Calculated properties

sodium carbide NaC [No. 71], (010) surface plane, slab thickness = 8.1 Å by HSE12 → calculated E_gap 4.75 eV
yttrium zinc rhodium germanide YZnRhGe2 [No. 119] by SevenNet-0 (machine-learned potential) → atomic volume 18.2 Å3/atom
Tl2HSBr, film, in (100) orientation,, about 12 Å thick, orientation given in the ordered crystal's axes, with cesium in place of the outermost thallium by DFT (PBEsol) → ionization potential 4.19 eV
Zr-Zn-In compound Zr3ZnIn2 [No. 123] by DFT-LDA → density of states N(E) averaged over approximately E_F ± 0.4 eV 0.728 states/eV per atom
Ru-Ni compound Ru5Ni3 [No. 187] by SevenNet-0 (machine-learned potential) → G_VRH 35.57 GPa, VRH-averaged elastic modulus E 102.1 GPa, c11 370.1 GPa, c12 316.9 GPa, c13 167.1 GPa, c33 344.4 GPa
Na3Cu3P2Se7S [P1] by HSE06 hybrid DFT → calculated E_gap 2.17 eV
La-Ta-Fe compound LaTa2Fe3 [No. 123], (101) surface plane, slab thickness = 11.6 Å by r2SCAN+rVV10 → specific surface energy 2.73 J m-2
CaPt2GeSi [No. 129] by r2SCAN meta-GGA → density of states N(E) averaged over approximately E_F ± 0.2 eV 0.418 states/eV per atom